Computed values

Formula; Space group; Theory; Result
AgH3F4; R-3c; r2SCAN; "mean Bader basin volume (Ag) 19.1 Å³; mean Bader basin volume (H) 0.9 Å³; mean Bader basin volume (F) 14.5 Å³"
Ba2ScNbS6; R-3m; r2SCAN; "mean Bader basin volume (Ba) 27.6 Å³; mean Bader basin volume (Sc) 9.6 Å³; mean Bader basin volume (Nb) 11.5 Å³; mean Bader basin volume (S) 28.3 Å³"
Mg3RuGa2; Immm; r2SCAN; "mean Bader basin volume (Mg) 6.8 Å³; mean Bader basin volume (Ru) 27.1 Å³; mean Bader basin volume (Ga) 29.4 Å³"
Ge3TeSe2; Cmc21; r2SCAN+rVV10; "mean Bader basin volume (Ge) 25.4 Å³; mean Bader basin volume (Te) 39.6 Å³; mean Bader basin volume (Se) 33.1 Å³"